First-principles data

compound, space group, case, method, remark, result
tetragonal PZT 50/50 (Pb2ZrTiO6), "P4/mmm, no. 123", -, DFT (r2SCAN), doubtful, mean electron effective mass 0.84 electron masses
monoclinic HfCaRb2Se4, "C2/m, no. 12", +1.2% [100] uniaxial strain, DFT (PBE), -, "energy relative to the unstrained cell 0.650 meV/atom; uniaxial stress, positive in tension 0.636 GPa"
rhombohedral BiCsF4, "R-3m, no. 166", -, DFT (r2SCAN), without LO-TO splitting, highest zone-center phonon frequency 433 cm⁻¹
hexagonal Ni4GePt, "P-6m2, no. 187", -, DFT (r2SCAN), -, density 11.53 g/cm³; mean distance to the nearest neighbour 2.402 Å; lattice constant a 4.087 Å; lattice constant c 5.004 Å; mean distance from the Pt site to its 11 nearest neighbours 2.557 Å